hydroxylated monoclinic HfO2(001), with 7.6 bridging OH per nm², recoil ejection of OH from the surface, kick along the outward normal to the group OH as a whole, which has 2 O-Hf bonds to the surface and whose O lies 0.51 Å below the highest atom, 1.06 nm² cell at 0 K, one trajectory after a recoil of 7.952 eV by r2SCAN molecular dynamics => outward normal displacement Δz of OH at 56.94 fs 3.53 Å